Crystal & System & Theory & Remark & Energy of the initial state relative to the neutral dangling bond alone and H2 in the gas [eV] \\
\hline
a Ge dangling bond (backed by three Ge) near the interface of GeO2 on Ge(111) & 1.0 Å into the Ge from interface 1, total charge 0, reaction: Ge• + H2 → Ge-H + H & RPBE & one path at one site in one model; the released atom ends up bonded, not free; may include a change elsewhere in the stack; the reactants have a lower arrangement; not checked against measurements & 0.72 \\